Computed values

r²SCAN predicts that the crystalline WZr–a-Al2O3 interface, with 4.5 interfacial O atoms per nm² (remark: a learned potential made the glass) has a work function of the parted electrode of 3.787 eV and a unrelaxed work of separation of 2.665 J/m².

r²SCAN predicts that Sn3Y on amorphous HfO2 (remark: a learned potential made the glass) has a work function of the parted electrode of 3.326 eV and a unrelaxed work of separation of 1.281 J/m².

r²SCAN gives the crystalline Tc3Nb–a-ZrO2 interface (remark: a learned potential made the glass) a work function of the parted electrode of 4.375 eV and a unrelaxed work of separation of 3.126 J/m².

r²SCAN gives the largely disordered Al3Lu–a-ZrO2 interface, with 4.5 interfacial O atoms per nm² (remark: a learned potential made the glass) a work function of the parted electrode of 3.856 eV.

r²SCAN gives the crystalline NbTaC2–a-HfSiO4 interface, with 2 interfacial O atoms per nm² (remark: a learned potential made the glass) a work function of the parted electrode of 5.425 eV and a unrelaxed work of separation of 2.052 J/m².

r²SCAN predicts that crystalline NbZrN2 on amorphous Al2O3 (remark: a learned potential made the glass) has a work function of the parted electrode of 2.516 eV and a unrelaxed work of separation of 1.709 J/m².

r²SCAN gives the largely disordered CrHf–a-HfO2 interface, with 4.5 interfacial O atoms per nm² (remark: a learned potential made the glass) a work function of the parted electrode of 3.702 eV.

r²SCAN predicts that In3Cu on amorphous HfO2 (remark: a learned potential made the glass) has a work function of the parted electrode of 4.026 eV and a unrelaxed work of separation of 0.395 J/m².

r²SCAN predicts that the crystalline Zr3AlC4–a-Al2O3 interface, with 4.5 interfacial O atoms per nm² (remark: a learned potential made the glass) has a work function of the parted electrode of 4.369 eV.

r²SCAN predicts that the largely disordered NiSc–a-HfO2 interface, with 2 interfacial O atoms per nm² (remark: a learned potential made the glass) has a work function of the parted electrode of 3.481 eV and a unrelaxed work of separation of 4.155 J/m².

r²SCAN predicts that Re3Pd on amorphous HfO2 (remark: a learned potential made the glass) has a work function of the parted electrode of 4.369 eV and a unrelaxed work of separation of 1.785 J/m².

r²SCAN gives crystalline Re on amorphous HfO2 with 4.5 O/nm² between them (remark: a learned potential made the glass) a work function of the parted electrode of 5.365 eV and a unrelaxed work of separation of 1.905 J/m².

r²SCAN predicts that the Nb3Ti–a-ZrO2 interface (remark: a learned potential made the glass) has a work function of the parted electrode of 3.801 eV and a unrelaxed work of separation of 3.596 J/m².

r²SCAN gives largely disordered Rh3Zr on amorphous ZrO2 with 7 O/nm² between them (remark: a learned potential made the glass) a work function of the parted electrode of 4.760 eV.

r²SCAN predicts that crystalline VN on amorphous ZrO2 with 7 O/nm² between them (remark: a learned potential made the glass) has a work function of the parted electrode of 6.690 eV.

r²SCAN gives the crystalline PtW–a-ZrO2 interface (remark: a learned potential made the glass) a work function of the parted electrode of 4.984 eV and a unrelaxed work of separation of 2.823 J/m².

r²SCAN gives the TaZn–a-Al2O3 interface (remark: a learned potential made the glass) a work function of the parted electrode of 4.035 eV and a unrelaxed work of separation of 1.151 J/m².

r²SCAN gives the Rh3Ru–a-HfO2 interface (remark: a learned potential made the glass) a work function of the parted electrode of 4.723 eV and a unrelaxed work of separation of 1.664 J/m².

r²SCAN gives the crystalline IrOs–a-Al2O3 interface, with 4.5 interfacial O atoms per nm² (remark: a learned potential made the glass) a work function of the parted electrode of 6.066 eV and a unrelaxed work of separation of 1.666 J/m².

r²SCAN predicts that the crystalline NbTiN2–a-HfO2 interface, with 4.5 interfacial O atoms per nm² (remark: a learned potential made the glass) has a work function of the parted electrode of 6.035 eV.

r²SCAN gives the CrMn–a-HfO2 interface (remark: a learned potential made the glass) a work function of the parted electrode of 4.072 eV and a unrelaxed work of separation of 3.182 J/m².

r²SCAN gives the CdRu–a-ZrO2 interface (remark: a learned potential made the glass) a work function of the parted electrode of 3.876 eV and a unrelaxed work of separation of 0.541 J/m².

r²SCAN gives the crystalline Ta3TiC4–a-ZrO2 interface, with 4.5 interfacial O atoms per nm² (remark: a learned potential made the glass) a work function of the parted electrode of 5.172 eV.

r²SCAN predicts that the Be3Hf–a-Al2O3 interface (remark: a learned potential made the glass) has a work function of the parted electrode of 3.726 eV and a unrelaxed work of separation of 2.965 J/m².